PBEsol predicts that In₂GaAl₃N₆ (space group No. 8) (+0.75% (001) biaxial strain) has a calculated smallest direct gap of 1.642 eV.